DFT results

crystal; space group; experiment; method; remark; result
MgVO2; R-3m; -; HSE06; -; calculated band gap 3.25 eV
LiFeO2 (lithium iron dioxide); #12; LiFeO2 (tetragonal, I41/amd): ordered moment = 4.5 μB (for Fe, 77 K); r2SCAN; the magnetic order is undecided; "largest atomic moment 3.88 μB; magnetisation 0.00 T; lead of parallel spins over the best other order -10 meV per magnetic atom"